Computed values

We ran PBEsol (partly with r2SCAN force constants) + T-matrix and Boltzmann transport on Ga-site Ti (Ti$_{Ga}$) in beta-Ga$_2$O$_3$ (direction-averaged, octahedral Ga position, defect charge +1, N$_{defect}$ = 1 x 10^20 cm^-3, carrier scattering of phonons omitted) (remark: the same calculation in r2SCAN missed its lab check on dopants that give free carriers; the defect's scattering is probably a little low; the change in the bonds probably reaches beyond the atoms calculated) and found that its κ$_{lat}$ at room temperature with the defect modeled as a pure force-constant perturbation is 16.1 W/(m K). We ran r2SCAN ΔSCF on r2SCAN+rVV10 geometries on a C atom (in C5H3F6O2; bonded to H and 2 C) of reacted hexafluoroacetylacetone (enol) (turned into C5H3F6O2 (with H from the slab, on Si)) on silicon (100) surface in the 2×1 reconstruction with one hydrogen atom bonded to each dimer atom (θ = 0.85 nm⁻²) (remark: not checked against measurements; other products may be lower) and found that its chemical shift ΔE$_b$ of the C 1s binding energy relative to the C site bonded to H and 2 C in gas-phase hfacH is -2.32 eV, its initial-state part of the C 1s shift (relative to C bonded to H and 2 C in gaseous Hhfac) is -0.95 eV and its final-state (screening) part of the C 1s shift (relative to C bonded to H and 2 C in gaseous Hhfac) is -1.37 eV. When a Ga atom (bonded to 4 O; 3.22 Å from the defect) at interstitial H (charge -1; as H on metal; nearest metals In at 1.7 Å, Ga at 2.3 Å, In at 3.0 Å, Ga at 3.2 Å and Ga at 3.2 Å) in a-InGaO (In:Ga = 3:1) is calculated with r2SCAN (remark: not checked against measurements; a learned potential made the glass; the structure isn't a minimum in HSE06; usually not the lowest form at this charge; includes a lasting rearrangement of the glass; without the cell's charged background, about 0.2 eV higher per unit of positive charge; with the core hole its sign may differ), the initial-state contribution to the Ga 1s binding energy shift from the average over Ga atoms in the defect-free film is 0.29 eV and the defect-induced initial-state shift in the Ga 1s binding energy of the same atom is -0.27 eV. When the 180° polarization domain wall on the (010) plane of orthorhombic Zr$_{0.821}$Ti$_{0.179}$O$_2$ (space group No. 29, Pca2_1) (tetragonal pattern flipped at the wall, polar layers unshifted, local structure as in the Pbca phase, one random solid-solution snapshot, N = 168 sites) is calculated with r2SCAN+rVV10, the a$_{single}$-domain is 5.276 angstrom, the lattice constant b (of a single domain) is 5.003 Å and the single-domain lattice parameter c is 5.040 angstrom. When a surface Si atom (bonded to 2 Si and 4 Ti, and to C of the adsorbate; 0.1 Å above the adsorbate-free surface's top heavy atom) beside intact adsorbed EtCOOH on clean C54 TiSi$_2$(001) surface (θ = 0.64 nm⁻²) is calculated with r2SCAN+rVV10 (remark: the thin slab distorts; the surface is metastable, as it has a lower form; a bond of the surface opens), the shortest Si-Si bond distance is 2.50 angstrom, the longest Si–Si bond length is 2.56 angstrom, the minimum bond distance r$_{min}$(Si–Ti) is 2.62 angstrom, the longest Si-Ti bond distance is 2.89 angstrom and the Si–C bond length to the adsorbate is 1.99 angstrom. When an As dangling bond with three Ga back bonds close to the interface of HfO$_2$ on (110) GaAs (1.3 Å into the GaAs from interface 1, the upper (110) face of GaAs against HfO2, total charge 0, reaction: As• + H2 → As-H + H) is calculated with RPBE (remark: one path at one site in one model; the released atom ends up bonded, not free; an end point may not be fully relaxed; not checked against measurements), the energy of the final state relative to the neutral passivated site alone and a free H atom is -0.67 eV. We ran PBEsol with a finer k-mesh on r2SCAN+rVV10 geometries on a shorted capacitor of tetragonal (P4mm) KNbO3 (001) between VN(001) electrodes (17 cation planes thick, ending in NbO2, rock-salt VN strained to fit the film, abrupt single-domain model) (remark: the same calculation in HSE06 missed its lab check; sensitive to the k-mesh; carriers spilled into the film in r2SCAN+rVV10, so barriers and fields reflect a pinned band edge, not the interface) and found that its n-type Schottky barrier with polarisation pointing away from the interface is -0.25 eV, its electron injection barrier at the electrode to which the polarization points is -0.29 eV, its hole barrier Φ$_h$ at the interface with negative bound polarization charge is 1.80 eV and its hole barrier Φ$_h$ at the interface with positive bound polarization charge is 1.84 eV. We ran r2SCAN on r2SCAN+rVV10 geometries on a C atom (in C3H9Si; bonded to 3 H and Si; one of 3 alike) of the adsorbed product of the step O-H* + SiMe3(NMe2) → O-SiMe3* + HNMe2 on (0001) surface of 4H-SiC with every top-layer Si atom terminated by a single OH (θ = 1.02 nm⁻²) (remark: an idealized termination; the product may have lower forms) and found that its ground-state partial charge on C from Bader analysis is -0.72 e, its Bader atomic charge q(C) in the core-hole final state, hole charge counted is -1.39 e, its adsorbate Bader electron gain in the core-hole state (overstates charge transfer) is 0.09 and its highest minus lowest initial-state C 1s core-level shift (CLS) among like atoms is 0.30 eV. When the reaction C3H7Cl2OSi* + H2 → C3H8Cl2OSi + H* at a full inhibitor layer of trichloro(propyl)silane (bound by Si(nPr)Cl3 + H* → SiC3H7Cl2* + HCl; 2.7 per nm²) on amorphous Al$_2$O$_3$ with 7.2 OH/nm² (slab cell with a surface area of 1.11 nm²) is calculated with r2SCAN+rVV10 (remark: this method missed its lab check on layers' densities and losses; one patch of a glass that a learned potential made; the slab has a lower form), the activation barrier relative to the adsorbed state is 2.22 eV, the apparent barrier (transition state vs. separated reactants) is 2.10 eV, the reaction energy from the separated reactants to the adsorbed products is 2.07 eV, the reaction energy between isolated reactants and isolated products is 2.45 eV and the gaseous product desorption energy is 0.38 eV. We ran transition-state theory on ωB97M-V//r2SCAN+rVV10 on the reaction HfCl4 → HfCl3* + Cl* on a-MoO$_3$ surface (4.1 OH nm⁻²) representing the native oxide of molybdenum (1.46 nm² periodic slab, gas held at 10 Pa) (remark: r2SCAN+rVV10 missed its lab check on sticking probabilities; an upper limit; from a constrained structure, not a true saddle; one patch of a glass that a learned potential made; other bonds change too; the product can fall back, so it assumes a further step that takes 1 s; with estimated vibrations) and found that its log10 of the net rate per site in s⁻¹ at 150 °C, for this reaction in the absence of competing ones is -2.5, its log10 of the net rate per site in s⁻¹ at 250 °C, for this reaction in the absence of competing ones is -4.6, its log10 of the net rate per site in s⁻¹ at 350 °C, for this reaction in the absence of competing ones is -6.1 and its log10 of the net rate per site in s⁻¹ at 450 °C, for this reaction in the absence of competing ones is -7.2. We ran RPBE on silicon diffusion in bulk face-centered cubic copper (remark: the same calculation in r2SCAN missed its lab check) and found that its E$_a$ (diffusion, incl. any defect formation) is 1.56 eV. We ran PBE0-D3(BJ) on the gas-phase reaction GeCl2(OiPr)2 → GeCl2(OiPr) + OiPr and found that its Ge-O bond length to the leaving ligand in the reactant is 1.742 angstrom, its summed Wiberg-Mayer bond order to the departing ligand is 0.80, its relaxed force constant of the breaking bond is 413 N/m, its Bader charge of the leaving ligand in the reactant is -0.58 e and its bond snapping energy (electronic, unrelaxed fragments) is 371 kJ mol⁻¹. When the dissociation of an isolated SnF$_2$Br$_2$ molecule into SnFBr$_2$ and F⁻ upon capture of a free electron is calculated with PBE0-D3(BJ)//ωB97X-D3(BJ) (remark: not checked against measurements), the thermodynamic threshold energy at 0 K is 1.16 eV. When a surface Zr atom (bonded to 6 O, and to Cl of the adsorbate; 1.4 Å below the adsorbate-free surface's top heavy atom; one of 4 alike) beside intact adsorbed HfCl4 on bare, unpassivated (-111) surface of the monoclinic polymorph of ZrO$_2$ (θ = 0.75 nm⁻²) is calculated with HSE06 ΔSCF on r2SCAN+rVV10 geometries (remark: its lab check passed, but had no case like this; partly dissociated, with a bond stretched by over 18%; its calibration, in a metal, may not carry over; less sure for a transition metal in a compound), the Zr 3d5/2 core-level binding energy (CLBE, from the surface's pre-adsorption vacuum level, aligned to one measured peak) is 186.78 eV. When Al-site B (B$_{Al}$) in w-AlN (charge +1, spin 1/2, about Cs symmetry, nucleus: Al with 4 N at 1.86 to 1.88 Å, 1.88 Å from the atom with the most spin, mean of 2 alike) is calculated with PBEsol on HSE06 geometries (remark: the isotropic part lacks core polarization), the isotropic component of the aluminum-27 hyperfine interaction is -23.8 MHz and the ²⁷Al anisotropic hyperfine constant b (A∥ = a + 2b) is 0.94 MHz. We ran ωB97M-V//ωB97X-D3(BJ) on the gas-phase dissociation ZnMe2(SMe2)⁺ → ZnMe2 + Me2S⁺ (remark: not checked against measurements) and found that its dissociation energy at 0 K is 1.03 eV. When the reaction C2H2* → 2 CH* on N-terminated ε-TaN(10-11) is calculated with harmonic transition-state theory on r2SCAN+rVV10//rev-vdW-DF2 (remark: the same calculation in rev-vdW-DF2 missed its lab check on barriers; a much lower path may exist), the log10 k$_f$(200 °C) in s⁻¹ is -12.3, the log10 k$_f$(300 °C) in s⁻¹ is -7.9, the log10 k$_f$(400 °C) in s⁻¹ is -4.7, the log10 of the site-normalized backward rate constant in s⁻¹ at unit coverages, 300 °C is -13.0 and the log10 of the reactive sticking coefficient at 300 °C is 0.0. When SiHCH$_3$* on the Si-terminated RhSi(011) surface (MnP structure type, axes b < a < c) is calculated with rev-vdW-DF2, the net charge of the adsorbed species by Bader analysis is 0.51 e, the ΔΦ upon adsorption (1 adsorbate per 1.58 nm²) is -0.21 eV and the ω$_{max}$ of the adsorbate (harmonic) is 3013 cm^-1. We ran r2SCAN+rVV10 on thiophene adsorbed on amorphous SiO2 with 4.1 OH per nm² (non-dissociative adsorption, θ = 0.69 nm⁻²) (remark: one small patch, and a learned potential made the glass; the surface is metastable, as it has a lower form) and found that its net charge of the adsorbed species by Bader partitioning is 0.05 e and its VL shift upon adsorption is 0.02 eV. When a single Pb atom adsorbed on unsupported monolayer h-BN with an O-substituted B vacancy (3 rim sites occupied by O) is calculated with HSE06+rVV10 on r2SCAN+rVV10 geometries (remark: not checked against measurements; assumes that the spin changes freely), the through-sheet diffusion barrier from where the atom lands is 6.17 eV. We ran LAK on r2SCAN geometries on SnO$_2$ (P42/mnm) doped on the Sn site at an atomic ratio P/(P+Sn) of 4.17% (1.1×10²¹ cm⁻³) (periodic dopants in charge state q = 0, undoped lattice parameters from r2SCAN, w/o SOC) (remark: not checked against measurements) and found that its change in energy with doping of the lowest level arising from valence band edge splitting is -0.300 eV, its SW of the lowest VBM sublevel is 10 %, its doping-induced shift of the second-lowest sublevel of the split valence band edge is 0.113 eV and its share of the valence-band-edge spectral weight in the second-lowest split level is 86 %. We ran PBEsol on B$_{i}$ migration in bcc Mo (path: the lowest for long-range travel) (remark: this method missed its lab check) and found that its activation volume for migration (positive when the barrier increases with pressure) is 0.5 Å3, its rate of change of the diffusion barrier with equibiaxial tensile strain in the (110) plane, lowest value over orientations is -64 meV/%, its strain derivative of the migration barrier for biaxial strain in the (110) plane (tensile positive), maximum over orientations is 100 meV/%, its lowest (signed) strain coefficient of the migration energy among orientations, under uniaxial tension along [100] is -76 meV/% and its highest change in migration barrier per unit tensile strain over all orientations, uniaxial stress along [100] is 140 meV/%. We ran r2SCAN+rVV10 on rescaled rev-vdW-DF2 geometries on N in place of one Si atom 3.0 Å below the Co/Si-terminated CoSi(100) surface (N relaxes off the site) (remark: the same calculation in rev-vdW-DF2 missed its lab check on pure metals; the slab may have a lower magnetic state; the clean slab may be magnetic; run without spin, though it may be magnetic) and found that its reaction energy of N-for-Si substitution by NH$_3$ gas, with 3/2 H$_2$(g) and solid Si as by-products is 4.33 eV. When an O atom (bonded to 2 In and 2 Zn; 3.26 Å from the defect) at interstitial H (charge -1; as H on metal; nearest metals Ga at 1.6 Å, Zn at 1.9 Å, Zn at 2.3 Å, In at 3.0 Å and Zn at 3.2 Å) in amorphous In-Ga-Zn-O (In:Ga:Zn = 1:1:2) is calculated with r2SCAN (remark: such values missed their lab check; a learned potential made the glass; usually not the lowest form at this charge; includes a lasting rearrangement of the glass), the electric quadrupole coupling constant C_Q of the O-17 nucleus is 2.38 MHz and the η$_Q$ is 0.89.